Calculated properties

Task: estimate the binary-encounter-Bethe (BEB) theory on Hartree-Fock orbitals with an ωB97M-V threshold result for gaseous MnI(CO) (name: carbonyliodomanganese) (remark: not checked against measurements; Hartree-Fock's electronic state may differ from DFT's).
Answer: peak electron-impact TICS 10.9 Å² and incident electron energy at maximum ionization cross section 67 eV